LDA gives Sn4Ge4SeSTe6 in Cm, no. 8 (remark: doubtful: it includes the strain energy of another functional's geometry) a formation enthalpy of -0.20 eV atom⁻¹.